{"formula": "amorphous Zr93La7 oxide", "xc": "r2SCAN with HSE06's shift", "remark": "a learned potential made the glass", "calculated optical band gap (Tauc) [eV]": 5.13, "index of refraction at 633 nm": 2.187}
{"formula": "Al0.78Si0.22O1.61 glass", "xc": "r2SCAN with HSE06's shift", "remark": "a learned potential made the glass", "calculated optical band gap (Tauc) [eV]": 5.91, "index of refraction at 633 nm": 1.642}
{"formula": "amorphous Sb36Ge26Te38", "xc": "r2SCAN with HSE06's shift", "remark": "a learned potential made the glass; this method failed a lab check: Tauc gap, between like materials", "calculated optical band gap (Tauc) [eV]": 0.315}
{"formula": "In0.19Ge0.24Te0.51S0.06 glass", "xc": "r2SCAN with HSE06's shift", "remark": "a learned potential made the glass; this method failed a lab check: Tauc gap, between like materials", "calculated optical band gap (Tauc) [eV]": 0.600}
{"formula": "Si0.6B0.23Y0.17O1.8 glass", "xc": "r2SCAN with HSE06's shift", "remark": "a learned potential made the glass", "calculated optical band gap (Tauc) [eV]": 6.49, "index of refraction at 633 nm": 1.572}
{"formula": "HfLaOxNy glass (Hf:La = 57:43, O:N = 61:39)", "xc": "r2SCAN with HSE06's shift", "remark": "a learned potential made the glass", "calculated optical band gap (Tauc) [eV]": 3.23, "index of refraction at 633 nm": 2.347}
{"formula": "HfZrSiOxNy glass (Hf:Zr:Si = 62:25:13, O:N = 86:14)", "xc": "r2SCAN with HSE06's shift", "remark": "a learned potential made the glass", "calculated optical band gap (Tauc) [eV]": 4.08, "index of refraction at 633 nm": 2.159}
{"formula": "Ga0.15Ge0.46Te0.39 glass", "xc": "r2SCAN with HSE06's shift", "remark": "a learned potential made the glass; this method failed a lab check: Tauc gap, between like materials", "calculated optical band gap (Tauc) [eV]": 0.586}
{"formula": "amorphous Ge13Te60S27", "xc": "r2SCAN with HSE06's shift", "remark": "a learned potential made the glass; this method failed a lab check: Tauc gap, between like materials", "calculated optical band gap (Tauc) [eV]": 0.735}
{"formula": "amorphous Ti51Nb32Si17 oxide", "xc": "r2SCAN with HSE06's shift", "remark": "a learned potential made the glass", "calculated optical band gap (Tauc) [eV]": 4.18, "index of refraction at 633 nm": 2.162}
{"formula": "amorphous Si62Ca29P9 oxide", "xc": "r2SCAN with HSE06's shift", "remark": "a learned potential made the glass", "calculated optical band gap (Tauc) [eV]": 6.81, "index of refraction at 633 nm": 1.569}
{"formula": "Y0.74Zr0.26O1.63 glass", "xc": "r2SCAN with HSE06's shift", "remark": "a learned potential made the glass", "calculated optical band gap (Tauc) [eV]": 5.34, "index of refraction at 633 nm": 2.037}
{"formula": "amorphous B63Si20Ba17 oxide", "xc": "r2SCAN with HSE06's shift", "remark": "a learned potential made the glass", "calculated optical band gap (Tauc) [eV]": 6.81, "index of refraction at 633 nm": 1.569}
{"formula": "In0.64Si0.21W0.15O1.83 glass", "xc": "r2SCAN with HSE06's shift", "remark": "a learned potential made the glass", "calculated optical band gap (Tauc) [eV]": 3.66, "index of refraction at 633 nm": 1.967}
{"formula": "Ge0.38Te0.29S0.33 glass", "xc": "r2SCAN with HSE06's shift", "remark": "a learned potential made the glass; this method failed a lab check: Tauc gap, between like materials", "calculated optical band gap (Tauc) [eV]": 0.889}
{"formula": "amorphous Ge22S65Se13", "xc": "r2SCAN with HSE06's shift", "remark": "a learned potential made the glass; this method failed a lab check: Tauc gap, between like materials", "calculated optical band gap (Tauc) [eV]": 2.33}
{"formula": "Hf0.78Si0.09Ge0.05Te0.08O2 glass", "xc": "r2SCAN with HSE06's shift", "remark": "a learned potential made the glass", "calculated optical band gap (Tauc) [eV]": 4.54, "index of refraction at 633 nm": 2.034}
{"formula": "Hf0.51Al0.38Zr0.11O1.81 glass", "xc": "r2SCAN with HSE06's shift", "remark": "a learned potential made the glass", "calculated optical band gap (Tauc) [eV]": 5.59, "index of refraction at 633 nm": 1.968}
{"formula": "amorphous B61Si39 oxide", "xc": "r2SCAN with HSE06's shift", "remark": "a learned potential made the glass", "calculated optical band gap (Tauc) [eV]": 8.10, "index of refraction at 633 nm": 1.454}
{"formula": "La0.6Ta0.33Te0.07O1.865 glass", "xc": "r2SCAN with HSE06's shift", "remark": "a learned potential made the glass", "calculated optical band gap (Tauc) [eV]": 4.68, "index of refraction at 633 nm": 2.062}
{"formula": "B0.68Ge0.16Si0.16O1.66 glass", "xc": "r2SCAN with HSE06's shift", "remark": "a learned potential made the glass", "calculated optical band gap (Tauc) [eV]": 6.12, "index of refraction at 633 nm": 1.510}
{"formula": "SiAlOxNy glass (Si:Al = 67:33, O:N = 61:39)", "xc": "r2SCAN with HSE06's shift", "remark": "a learned potential made the glass", "calculated optical band gap (Tauc) [eV]": 5.14, "index of refraction at 633 nm": 1.757}
{"formula": "Hf0.68Zr0.19Si0.13O2 glass", "xc": "r2SCAN with HSE06's shift", "remark": "a learned potential made the glass", "calculated optical band gap (Tauc) [eV]": 5.45, "index of refraction at 633 nm": 2.051}
{"formula": "amorphous La55Si45 oxynitride with 44% N", "xc": "r2SCAN with HSE06's shift", "remark": "a learned potential made the glass", "calculated optical band gap (Tauc) [eV]": 3.90, "index of refraction at 633 nm": 2.114}
{"formula": "LaHfScOxNy glass (La:Hf:Sc = 60:23:17, O:N = 50:50)", "xc": "r2SCAN with HSE06's shift", "remark": "a learned potential made the glass", "calculated optical band gap (Tauc) [eV]": 2.91, "index of refraction at 633 nm": 2.426}
{"formula": "B0.54Si0.22K0.15Al0.09O1.46 glass", "xc": "r2SCAN with HSE06's shift", "remark": "a learned potential made the glass", "calculated optical band gap (Tauc) [eV]": 7.10, "index of refraction at 633 nm": 1.484}
{"formula": "Ge0.12Si0.5Se0.38 glass", "xc": "r2SCAN with HSE06's shift", "remark": "a learned potential made the glass; this method failed a lab check: Tauc gap, between like materials", "calculated optical band gap (Tauc) [eV]": 1.52}
{"formula": "a-SnO₂-Ga₂O₃-WO₃ (molar ratio 76.8:8.1:15.1)", "xc": "r2SCAN with HSE06's shift", "remark": "a learned potential made the glass", "calculated optical band gap (Tauc) [eV]": 3.09, "index of refraction at 633 nm": 2.017}
{"formula": "HfAlSiOxNy glass (Hf:Al:Si = 81:13:6, O:N = 65:35)", "xc": "r2SCAN with HSE06's shift", "remark": "a learned potential made the glass", "calculated optical band gap (Tauc) [eV]": 3.69, "index of refraction at 633 nm": 2.275}
{"formula": "Zr0.33Ti0.3Hf0.23Al0.14O1.93 glass", "xc": "r2SCAN with HSE06's shift", "remark": "a learned potential made the glass", "calculated optical band gap (Tauc) [eV]": 4.38, "index of refraction at 633 nm": 2.164}
{"formula": "amorphous Si57Y37Ge6 oxide", "xc": "r2SCAN with HSE06's shift", "remark": "a learned potential made the glass", "calculated optical band gap (Tauc) [eV]": 6.26, "index of refraction at 633 nm": 1.703}
{"formula": "amorphous La33Si28Hf21Sr18 oxide", "xc": "r2SCAN with HSE06's shift", "remark": "a learned potential made the glass", "calculated optical band gap (Tauc) [eV]": 5.67, "index of refraction at 633 nm": 1.867}